Computed values

Formula & Space group & Theory & Remark & Result \\
\hline
Na2In2S3Se & C2, no. 5 & PBEsol & - & E_form -0.85 eV atom⁻¹ \\
CsYCdBr6 & P312 & PBE0-1/3 & without LO-TO splitting & highest optical phonon frequency at Γ 204 1/cm \\
NaCd2AlS4 & I-42m & PBEsol & - & lowest ω_opt(Γ) (< 0 if imaginary) 60.87 1/cm; average high-frequency dielectric constant 5.110; long-wavelength refractive index n∞ averaged over polarisation directions 2.261; linear birefringence (e-ray index minus o-ray index) -0.033 \\
Cs2NaInI4 & P2/m, no. 10 & r2SCAN & - & min. In–1NN distance 3.510 Å; longest center-to-vertex distance in the In coordination polyhedron 3.515 Å \\